Task: estimate the PBEsol result for Be2LiKSb2 [P-3m1].
Answer: elastic stiffness constant C13 13.72 GPa, elastic stiffness constant C33 52.90 GPa, elastic stiffness constant C44 15.05 GPa, Poisson's ratio (Voigt–Reuss–Hill average) 0.239, polycrystalline longitudinal elastic wave velocity vl 4.207 km s⁻¹ and transverse sound velocity vt of the polycrystalline aggregate 2.463 km s⁻¹

Q: What does HISS give for ZnScS2 [R-3m]?
A: The elastic stiffness constant C13 is 18.96 GPa, the elastic stiffness constant C33 is 165.7 GPa, the elastic stiffness constant C44 is 28.52 GPa, the Poisson's ratio (Voigt–Reuss–Hill average) is 0.238, the polycrystalline longitudinal elastic wave velocity vl is 5.447 km s⁻¹ and the transverse sound velocity vt of the polycrystalline aggregate is 3.194 km s⁻¹.

Q: What does PBEsol give for TiAg2BeSe4 [I-42m]?
A: The elastic stiffness constant C13 is 56.38 GPa, the elastic stiffness constant C33 is 77.92 GPa, the elastic stiffness constant C44 is 9.83 GPa, the Poisson's ratio (Voigt–Reuss–Hill average) is 0.418, the polycrystalline longitudinal elastic wave velocity vl is 3.845 km s⁻¹ and the transverse sound velocity vt of the polycrystalline aggregate is 1.446 km s⁻¹.

Q: What does LDA give for La2PSe [P4/mmm]?
A: The elastic stiffness constant C13 is 23.09 GPa, the elastic stiffness constant C33 is 214.9 GPa, the elastic stiffness constant C44 is 29.22 GPa, the Poisson's ratio (Voigt–Reuss–Hill average) is 0.266, the polycrystalline longitudinal elastic wave velocity vl is 4.955 km s⁻¹ and the transverse sound velocity vt of the polycrystalline aggregate is 2.799 km s⁻¹.

Q: What does HISS give for TlPbI3 [R-3]?
A: The elastic stiffness constant C13 is 12.15 GPa, the elastic stiffness constant C33 is 16.72 GPa, the elastic stiffness constant C44 is 4.79 GPa, the Poisson's ratio (Voigt–Reuss–Hill average) is 0.398, the polycrystalline longitudinal elastic wave velocity vl is 1.794 km s⁻¹ and the transverse sound velocity vt of the polycrystalline aggregate is 0.738 km s⁻¹.

Task: estimate the PBEsol result for LaCuGe2 [R-3m].
Answer: elastic stiffness constant C13 64.46 GPa, elastic stiffness constant C33 130.8 GPa, elastic stiffness constant C44 51.20 GPa, directionally averaged resistivity–mean free path product 32.70 10⁻¹⁶ Ω m², basal-plane resistivity scaling figure of merit (ρ0λ) 28.11 10⁻¹⁶ Ω m² and product of resistivity and electron mean free path along the c direction 48.55 10⁻¹⁶ Ω m²

Task: estimate the PBEsol result for HgZn3S3Se [P3m1].
Answer: elastic stiffness constant C13 45.58 GPa, elastic stiffness constant C33 129.3 GPa, elastic stiffness constant C44 23.27 GPa, Poisson's ratio (Voigt–Reuss–Hill average) 0.329, polycrystalline longitudinal elastic wave velocity vl 4.337 km s⁻¹ and transverse sound velocity vt of the polycrystalline aggregate 2.192 km s⁻¹

Q: What does PBEsol give for Zn6SeTe5 [R3]?
A: The elastic stiffness constant C13 is 28.40 GPa, the elastic stiffness constant C33 is 103.3 GPa, the elastic stiffness constant C44 is 19.94 GPa, the Poisson's ratio (Voigt–Reuss–Hill average) is 0.298, the polycrystalline longitudinal elastic wave velocity vl is 3.843 km s⁻¹ and the transverse sound velocity vt of the polycrystalline aggregate is 2.062 km s⁻¹.

Q: What does rev-vdW-DF2 give for ordered GaTe0.5S0.5 [R3m]?
A: The elastic stiffness constant C13 is 10.77 GPa, the elastic stiffness constant C33 is 32.69 GPa, the elastic stiffness constant C44 is 8.25 GPa and the Poisson's ratio (Voigt–Reuss–Hill average) is 0.256.

Task: estimate the optPBE-vdW result for AlZn2AuTe4 [I-42m].
Answer: elastic stiffness constant C13 36.39 GPa, elastic stiffness constant C33 60.14 GPa, elastic stiffness constant C44 26.22 GPa, Poisson's ratio (Voigt–Reuss–Hill average) 0.310, polycrystalline longitudinal elastic wave velocity vl 3.457 km s⁻¹ and transverse sound velocity vt of the polycrystalline aggregate 1.815 km s⁻¹

Q: What does PBEsol give for PtZnAg2 [P4mm]?
A: The elastic stiffness constant C13 is 132.2 GPa, the elastic stiffness constant C33 is 163.5 GPa, the elastic stiffness constant C44 is 68.12 GPa, the direction-averaged Drude plasma frequency is 7.207 eV, the ab-plane unscreened plasma frequency is 7.041 eV and the Drude plasma energy ħω_p along the c axis is 7.528 eV.

Task: estimate the PBEsol+D4 result for CsIBr2 [R-3m].
Answer: elastic stiffness constant C13 4.31 GPa, elastic stiffness constant C33 34.24 GPa, elastic stiffness constant C44 5.69 GPa, Poisson's ratio (Voigt–Reuss–Hill average) 0.281, polycrystalline longitudinal elastic wave velocity vl 2.151 km s⁻¹ and transverse sound velocity vt of the polycrystalline aggregate 1.188 km s⁻¹

Q: What does HSE06 give for AlNi2Mg [P4/mmm]?
A: The elastic stiffness constant C13 is 105.4 GPa, the elastic stiffness constant C33 is 138.9 GPa, the elastic stiffness constant C44 is 91.98 GPa, the Poisson's ratio (Voigt–Reuss–Hill average) is 0.301, the polycrystalline longitudinal elastic wave velocity vl is 5.953 km s⁻¹ and the transverse sound velocity vt of the polycrystalline aggregate is 3.175 km s⁻¹.

Task: estimate the PBEsol result for CsRb2Br3 [P-3m1].
Answer: elastic stiffness constant C13 11.01 GPa, elastic stiffness constant C33 18.53 GPa, elastic stiffness constant C44 10.65 GPa, Poisson's ratio (Voigt–Reuss–Hill average) 0.292, polycrystalline longitudinal elastic wave velocity vl 2.487 km s⁻¹ and transverse sound velocity vt of the polycrystalline aggregate 1.349 km s⁻¹

Q: What does rev-vdW-DF2 give for SbSeI [P63mc]?
A: The elastic stiffness constant C13 is 10.14 GPa, the elastic stiffness constant C33 is 25.68 GPa, the elastic stiffness constant C44 is 8.38 GPa and the Poisson's ratio (Voigt–Reuss–Hill average) is 0.271.

Task: estimate the HSE06 result for LiY2Ag [P4/mmm].
Answer: elastic stiffness constant C13 26.76 GPa, elastic stiffness constant C33 75.10 GPa, elastic stiffness constant C44 29.91 GPa, Poisson's ratio (Voigt–Reuss–Hill average) 0.255, polycrystalline longitudinal elastic wave velocity vl 4.051 km s⁻¹ and transverse sound velocity vt of the polycrystalline aggregate 2.323 km s⁻¹

Task: estimate the PBEsol result for ScB2 [P6/mmm] (at the lattice parameters of AlB2).
Answer: elastic stiffness constant C13 190.4 GPa, elastic stiffness constant C33 569.5 GPa, elastic stiffness constant C44 300.8 GPa, Poisson's ratio (Voigt–Reuss–Hill average) 0.174, polycrystalline longitudinal elastic wave velocity vl 12.80 km s⁻¹ and transverse sound velocity vt of the polycrystalline aggregate 8.038 km s⁻¹

Task: estimate the HSE06 result for CoPdNi2 [P4/mmm] (remark: doubtful: it relaxed to a cell whose proportions differ from the given one's by over 8%).
Answer: elastic stiffness constant C13 93.98 GPa, elastic stiffness constant C33 198.2 GPa, elastic stiffness constant C44 69.11 GPa, maximum local spin moment 2.527 μ_B, Poisson's ratio (Voigt–Reuss–Hill average) 0.329 and polycrystalline longitudinal elastic wave velocity vl 4.935 km s⁻¹

Q: What does PBEsol give for AlZnBS4 [I-4]?
A: The elastic stiffness constant C13 is 58.16 GPa, the elastic stiffness constant C33 is 91.46 GPa, the elastic stiffness constant C44 is 51.37 GPa, the Poisson's ratio (Voigt–Reuss–Hill average) is 0.283, the polycrystalline longitudinal elastic wave velocity vl is 6.059 km s⁻¹ and the transverse sound velocity vt of the polycrystalline aggregate is 3.334 km s⁻¹.

Task: estimate the HSE06 result for Ba2SeH2 [P-3m1].
Answer: elastic stiffness constant C13 21.87 GPa, elastic stiffness constant C33 60.38 GPa, elastic stiffness constant C44 21.78 GPa, Poisson's ratio (Voigt–Reuss–Hill average) 0.249, polycrystalline longitudinal elastic wave velocity vl 3.682 km s⁻¹ and transverse sound velocity vt of the polycrystalline aggregate 2.128 km s⁻¹

Q: What does PBEsol give for CuCNTe [R3m]?
A: The elastic stiffness constant C13 is 24.86 GPa, the elastic stiffness constant C33 is 157.8 GPa, the elastic stiffness constant C44 is 7.47 GPa, the Poisson's ratio (Voigt–Reuss–Hill average) is 0.350, the polycrystalline longitudinal elastic wave velocity vl is 3.937 km s⁻¹ and the transverse sound velocity vt of the polycrystalline aggregate is 1.891 km s⁻¹.

Q: What does PBEsol give for RhTiHf2 [P4/mmm]?
A: The elastic stiffness constant C13 is 116.0 GPa, the elastic stiffness constant C33 is 188.2 GPa, the elastic stiffness constant C44 is 71.97 GPa, the Poisson's ratio (Voigt–Reuss–Hill average) is 0.327, the polycrystalline longitudinal elastic wave velocity vl is 4.337 km s⁻¹ and the transverse sound velocity vt of the polycrystalline aggregate is 2.198 km s⁻¹.

Task: estimate the PBEsol result for Ni3ZrSi2 [P6/mmm].
Answer: elastic stiffness constant C13 130.4 GPa, elastic stiffness constant C33 406.3 GPa, elastic stiffness constant C44 98.42 GPa, maximum local spin moment 0.165 μ_B, Poisson's ratio (Voigt–Reuss–Hill average) 0.285 and polycrystalline longitudinal elastic wave velocity vl 6.826 km s⁻¹

Q: What does HSE06 give for BaSrS2O8 [R-3]?
A: The elastic stiffness constant C13 is 32.85 GPa, the elastic stiffness constant C33 is 52.46 GPa, the elastic stiffness constant C44 is 31.40 GPa, the Poisson's ratio (Voigt–Reuss–Hill average) is 0.294, the polycrystalline longitudinal elastic wave velocity vl is 4.328 km s⁻¹ and the transverse sound velocity vt of the polycrystalline aggregate is 2.336 km s⁻¹.